[r2SCAN] Ni3MgO4 (Pm-3n): cell volume per atom = 9 Å^3/atom
[r2SCAN] beta-CdUO4, ε = +2.4% along [001], all other strain components zero: calculated band gap = 2.2 eV
[PET-MAD-S 1.6 (machine-learned potential)] SnTa4C2Se (P-6m2), ε = +3% along [1-100], all other strain components zero: strain energy Es = 10.08 meV per atom, uniaxial tensile stress (negative in compression) = 6.869 GPa
[PBEsol] Al2In3PSb4 (C2), ε_biax = +1.5% in the (001) plane: cell volume per atom = 30 Å^3/atom